Computed values

We ran RPBE//rev-vdW-DF2 on the reaction AlH(N(CH3)3)* → Al(N(CH3)3)* + H* on Al-terminated θ-CuAl2(001) (remark: this method puts whole depositions too far uphill) and found that its reaction energy at infinite separation of the adsorbed species is 0.04 eV.
We ran LAK on r2SCAN geometries on an In atom (with a share of the trapped electrons; neighbours O at 2.16, 2.19 and 2.23 Å; nearest metal Zn at 2.62 Å; 1.71 Å from the defect) at an O vacancy holding one H (charge -1; as H on metal; the missing O was bonded to 1 In, 1 Ga and 1 Zn; nearest metals In at 1.7 Å, Zn at 1.8 Å, Ga at 2.3 Å, In at 3.7 Å and In at 4.2 Å) in amorphous InGaZnO4 of low density (4.75 g/cm³) (remark: such values missed their lab check, which had only other elements; a learned potential made the glass; metals trap two of the electrons, and in HSE06 such forms are almost never as stable as charge +1) and found that its C_Q (e²qQ/h) of ¹¹⁵In is -421 MHz and its quadrupolar asymmetry parameter ηQ is 0.57.
When a free-standing (11-20) film of 6 cation layers cut from α (corundum, R-3c) Al2O3 (indexed on a 4.8 × 4.8 × 13.0 Å cell, with 5 H2O taken up on each face per 36 Å² cell) is calculated with r2SCAN+rVV10 (remark: not checked against measurements), the avg. bond length (cation layer no. 1 from the surface, top/bottom avg.) is 1.886 Å, the avg. bond length (cation layer no. 2 from the surface, top/bottom avg.) is 1.898 Å and the avg. bond length (cation layer no. 3 from the surface, top/bottom avg.) is 1.898 Å.
We ran ωB97M-V//ωB97X-D3(BJ) on the gas-phase AlF3 + Al(CH3)3 ligand-exchange product complex before dissociation into Al(CH3)F2 and Al(CH3)2F (spin multiplicity 1) (remark: not checked against measurements) and found that its relative enthalpy ΔH at 298 K (isolated reactants taken as zero) is -228.8 kJ/mol.
When orthorhombic Pca2₁ ZrO2 ((111)-oriented film under -3% epitaxial (biaxial) strain, coherent switching by the shift-across (SA) path through Pbcm) is calculated with HSE06 on r2SCAN+rVV10 geometries (remark: not checked against measurements), the polarization reversal barrier is 133.9 meV per formula unit.
We ran r2SCAN+rVV10//rev-vdW-DF2 on solid Zn(tmeda)(C8H4F3O2S)2 (C8H4F3O2S has SMILES O=C(C=C([O-])C(F)(F)F)c1cccs1) (molecular crystal in the P21/c structure, primitive cell of 4 formula units) (remark: the same calculation in rev-vdW-DF2 missed its lab check on differences between like compounds; melting and decomposition are ignored; a very soft mode may overstate the entropy and pressure) and found that its log10 vapour pressure (Pa) at 25 °C is -9.3, its log10 vapour pressure (Pa) at 150 °C is -0.9, its log10 vapour pressure (Pa) at 200 °C is 1.2, its log10 vapour pressure (Pa) at 250 °C is 2.9 and its equilibrium sublimation temperature at p = 1 Torr is 500 K.
When an adlayer of CH3 on Mo(321) (1.11 nm² cell) is calculated with RPBE//rev-vdW-DF2 (remark: the surface itself rearranges), the E_ads per adsorbate at 12.6 nm⁻² (average, negative = bound) is -1.16 eV and the E_ads per adsorbate at 13.5 nm⁻² (average, negative = bound) is -1.02 eV.
When the abstraction SiH3CH3(g) + Br(g) → SiH2CH3(g) + HBr(g) is calculated with collision-limit rate theory on r2SCAN-D4//ωB97X-D3(BJ) (remark: no saddle was found, and the real rate may be far lower), the upper bound on log10 k_HPL at 100 °C (k in cm³/molecule/s) is -9.4, the upper bound on log10 k_HPL at 200 °C (k in cm³/molecule/s) is -9.4, the upper bound on log10 k_HPL at 300 °C (k in cm³/molecule/s) is -9.3 and the upper bound on log10 k_HPL at 400 °C (k in cm³/molecule/s) is -9.3.
We ran RPBE//rev-vdW-DF2 on the reaction H2O* + Cl* → HCl* + OH* on Si-terminated C49-TiSi2(021) (axes a < c < b) and found that its Ea relative to separately adsorbed reactants is 0.84 eV.
We ran r2SCAN-D4/SMD//B3LYP-D4 on the aqueous cleavage of the Ge-O bond of Ge(OH)2F-OSiH3 (a cluster model of SiGe's oxide) by water (3 further explicit waters, in pure water, associative path) (remark: this method missed its lab check) and found that its G_rel of the product complex (25 °C, reference: infinitely separated reactants) is 8.2 kJ/mol.
We ran PBEsol ΔSCF on r2SCAN geometries on an N atom (bonded to 5 Ti at 2.02 to 2.13 Å; 2.7 Å from the defect's centre; 2.3 Å into the electrode from the electrode's outer plane) at Si on Ti's site (0.4 Å outside the electrode's outer plane) in a stack of TiN(001)/m-HfO2(010)/TiN(001) (+3.7 O/nm²) (remark: atoms' shifts narrowly missed their lab check; one small model of the interface) and found that its BE(N 1s) from the Fermi level after calibration against a single measured line is 396.87 eV, its N 1s binding energy shift with respect to the average peak position within the electrode without the defect is -0.50 eV, its initial-state (IS) core-level shift ΔEIS of N 1s, with the mean binding energy inside the electrode of the defect-free system taken as zero is -0.48 eV and its contribution of final-state effects to the nitrogen 1s XPS shift from the mean peak position inside the electrode of the defect-free system is -0.02 eV.
We ran ωB97M-V//r2SCAN+rVV10 on the reaction Hf(acac)* + 3 F* → HfF3(acac)(g) at the added Hf atom (originally bonded to 6 F) on HfF4(100) plus one HfF4 unit (1.52 nm² surface cell) (remark: not checked against measurements) and found that its etch product desorption energy is 2.91 eV.
When F* + NH3* → HF* + NH2* on Al-terminated Al3Ti(110) is calculated with rev-vdW-DF2 (remark: not checked against measurements), the reaction energy at infinite separation of the adsorbed species is 1.01 eV.
We ran DD-PBE0 on HSE06 geometries on an oxygen interstitial (O_i) in beta-silicon nitride (charge -1, spin 1/2, about Cs symmetry, nucleus: N with 3 Si at 1.72 to 1.79 Å, 2.18 Å from the atom with the most spin) (remark: this charge is never the stable one) and found that its ¹⁴N isotropic hyperfine coupling constant is 10.8 MHz, its b(¹⁴N) in A∥ = a + 2b is 10.8 MHz, its CQ(¹⁴N) is -1.41 MHz and its Voronoi atomic spin population ρ is 0.181 electrons.
We ran rev-vdW-DF2 on the reaction Ru(EtCp)(dmpd)* + O* → Ru(dmpd)* + cyclo[C(CH2CH3)(O)CHCHCHCH]* on Ru(0001) precovered with 5.0 O per nm² (1.59 nm² cell, dmpd: 2,4-dimethylpentadienyl) (remark: this method missed its lab check on clean surfaces' barriers; a lower path, on which other bonds change too, may exist; DFT didn't follow the whole path) and found that its Ea relative to separately adsorbed reactants is 2.00 eV.
When the NO⁻ + Rh(CO) fragmentation channel in DEA to gaseous Rh(CO)(NO) is calculated with CCSD(T)//ωB97X-D3(BJ) (remark: not checked against measurements; some of this molecule's thresholds have a large triples correction), the thermodynamic threshold (T = 0 K) is 2.50 eV.